{"formula": "spinel cadmium chromium selenide", "sg": "Fd3̄m, no. 227", "case": "neutral interstitial selenium (Seᵢ), 28-atom supercell, referenced to the pure elements", "xc": "rSCAN", "remark": "doubtful: it includes the strain energy of another functional's geometry", "E_form [eV]": 2.49}
{"formula": "spinel CuTi₂S₄", "xc": "GGA-PBEsol", "formation energy [eV/atom]": -1.23}
{"formula": "monoclinic AlBP₂", "sg": "C2/m, no. 12", "xc": "r2SCAN+rVV10", "near-Fermi-level density of states (DOS, window half-width ≈ 0.4 eV) [states/eV per atom]": 0.041}
{"formula": "Ta2NbC3", "sg": "Immm", "case": "(010) surface, 6.7 Å film", "xc": "GGA-PBE", "surface energy [J/m²]": 1.51}
{"formula": "(112̄0) trigonal SnGe₄C surface", "sg": "P3m1, no. 156", "case": "t_film = 5.9 Å", "xc": "GGA-PBE", "surface energy [J/m²]": 0.23}
{"formula": "triclinic NbMoO₄", "sg": "P1, no. 1", "xc": "DFT-LDA", "remark": "doubtful", "near-Fermi-level density of states (DOS, window half-width ≈ 0.4 eV) [states/eV per atom]": 0.305}
{"formula": "TiNiSi₂", "case": "slab cut parallel to the (100) plane, ~8 Å thick, indexed on the ordered crystal's axes, outermost Ti replaced by Ta", "xc": "GGA-PBE", "work function [eV]": 4.43}
{"formula": "rhombohedral IGZO (InGaZnO₄)", "sg": "R3m, no. 160", "case": "substitutional phosphorus impurity at the oxygen site (P_O) (next to 1 Ga and 3 In), substituted fraction x = 1/16", "xc": "GGA-PBEsol", "total spin magnetic moment of the cell [Bohr magnetons]": 0.999, "maximum local spin moment [Bohr magnetons]": 0.438}
{"formula": "monoclinic Ag₁₀SbPS₈", "sg": "Cm, no. 8", "xc": "GGA-PBEsol", "enthalpy of mixing ΔH_mix from the Cmc21 end members Ag₅SbS₄ and Ag₅PS₄ [meV per atom]": 2.729}
{"formula": "Ti3CN2", "sg": "I4/mmm", "case": "(001) surface, 6.4 Å film", "xc": "GGA-PBEsol", "nearest-neighbor distance averaged over all atoms [Å]": 2.067, "slab thickness between the outermost nuclei [Å]": 4.342, "shortest interatomic contact [Å]": 2.016}
{"formula": "rhombohedral InGaSSe", "sg": "R3m, no. 160", "case": "2D sheet, 3L", "xc": "r2SCAN+D4", "theoretical minimum direct band gap [eV]": 1.380}
{"formula": "(110) tetragonal Li₄BaN₂ surface", "sg": "I4₁/amd, no. 141", "case": "t_film = 5.4 Å", "xc": "GGA-PBE", "remark": "doubtful: it includes the strain energy of another functional's geometry", "surface energy [J/m²]": 0.94}